DFT results

Calculations on monoclinic Y₃C₅I (space group #12) with rev-vdW-DF2 yield a net spin moment of 0.00 μB/atom.

Calculations on Pt3Ag2 (space group Cmc21) with r²SCAN yield a net spin moment of 0.00 μB/atom.

With r²SCAN, we obtain for orthorhombic Zr₃Ca₂Ge₄ (space group #62) a net spin moment of 0.00 μB/atom.

Calculations on Ge2Ir4O3 (space group R-3m) with r²SCAN yield a net spin moment of 0.00 μB/atom.

Calculations on rhombohedral AgK₃Te (space group #161) with r2SCAN+rVV10 yield a net spin moment of 0.00 μB/atom.

Calculations on cubic Sn₃Mg₂Se₇S (space group #198) with r2SCAN+rVV10 yield a net spin moment of 0.00 μB/atom.

With r2SCAN+rVV10, we obtain for β-InTlS₂ a net spin moment of 0.00 μB/atom.

Calculations on triclinic Ir₈MgBa₇F₄₈ (space group #2) with r²SCAN (remark: the magnetic order is undecided) yield a net spin moment of 0.12 μB/atom.

With r²SCAN, we obtain for hexagonal MoZr₄C₄N (space group #194) a net spin moment of 0.00 μB/atom.

Calculations on BaHfSe2 (space group P63/mmc) with r2SCAN+rVV10 (remark: the magnetic order is undecided) yield a net spin moment of 0.09 μB/atom.

With r²SCAN, we obtain for tetragonal Ti₂RhGaLi₂O₈ (space group #96) a net spin moment of 0.00 μB/atom.

With r2SCAN+rVV10, we obtain for Ru2PoTe3 (space group R-3) a net spin moment of 0.00 μB/atom.

With r2SCAN+rVV10, we obtain for orthorhombic Mg₂InO₅B (space group #55) a net spin moment of 0.00 μB/atom.

With r²SCAN, we obtain for triclinic Al₁₇O₂₁N₃ (space group #1) a net spin moment of 0.00 μB/atom.

Calculations on triclinic Nb₃₅MnN₁₈ (space group #1) with r²SCAN yield a net spin moment of 0.00 μB/atom.

With r2SCAN+rVV10, we obtain for tetragonal Cd₃Mg₃Te₂Se₄ (space group #115) a net spin moment of 0.00 μB/atom.

Calculations on monoclinic Be₈Zn₃HgSe₁₂ (space group #8) with r2SCANh yield a net spin moment of 0.00 μB/atom.

Calculations on Bi2Hf25Zr13Ge12O104 (space group I-4) with r²SCAN yield a net spin moment of 0.00 μB/atom.

Calculations on rhombohedral SnHfN₂ (space group #160) with r2SCAN+rVV10 yield a net spin moment of 0.00 μB/atom.

With r2SCANh, we obtain for triclinic W₇HfThCa₂₃O₄₈ (space group #2) a net spin moment of 0.00 μB/atom.

Calculations on marcasite-type NiSe₂ with r2SCAN+rVV10 yield a net spin moment of 0.00 μB/atom.

With r²SCAN, we obtain for tetragonal PbPd₅RhMg₅ (space group #119) a net spin moment of 0.00 μB/atom.

Calculations on triclinic Nb₄CuLa₈Li₃O₂₄ (space group #2) with r²SCAN yield a net spin moment of 0.00 μB/atom.

With r²SCAN, we obtain for hexagonal Hf₃ZnN₂ (space group #194) a net spin moment of 0.00 μB/atom.

Calculations on Li3TaSe4 (space group P-43m) with r2SCAN+rVV10 yield a net spin moment of 0.00 μB/atom.

Calculations on monoclinic InCd₂AgS₄ (space group #10) with HSE06+D3 yield a net spin moment of 0.00 μB/atom.

With r2SCAN+rVV10, we obtain for AsPO5 (space group C2/c) a net spin moment of 0.00 μB/atom.

Calculations on Zr3Si4Se (space group I-4m2) with r²SCAN yield a net spin moment of 0.00 μB/atom.

Calculations on tetragonal La₇CsAs₄Te₂Se (space group #119) with r2SCAN+rVV10 (remark: the magnetic order is undecided) yield a net spin moment of 0.04 μB/atom.

With SCAN, we obtain for OsSi2P4 (space group Pc) a net spin moment of 0.00 μB/atom.

With r²SCAN, we obtain for tetragonal Hg₄Pd₅Y (space group #139) a net spin moment of 0.00 μB/atom.

Calculations on tetragonal Y₂Ba₃O₅Cl₂ (space group #139) with r²SCAN yield a net spin moment of 0.00 μB/atom.